{"compound": "non-polar orthorhombic (Pbcn) HfO2 with Ca on 6.25% of the cation sites and Nb on 12.5% of the cation sites", "system": "stress-free, one quasi-random Hf26Nb4Ca2O64 cell", "method": "r2SCAN+rVV10", "mean Bader charge of Nb [e]": 2.89, "mean Bader charge of Hf [e]": 2.73, "mean Bader charge of Ca [e]": 1.60, "mean Bader charge of O [e]": -1.34}